Computed values

Crystal & Case & Method & Remark & Mixing energy relative to isostructural FeS and FeSe sheets [meV atom⁻¹] \\
\hline
Fe₄SeS₃ & two-dimensional (2D) nanosheet & DFT-PBEsol & doubtful: the cell and its end members may not have kept one structure & -4.047 \\